Simulation summary

1. zincblende gallium monoarsenide in F-43m, #216, defect pair of B substituting for Ga and a vacant As site, charge +3, C3v symmetry: HSE06 at r2SCAN's lattice mean B–As distance over 3 neighbors of the defect B atom in a 64-site cell with one k-point 2.053 Å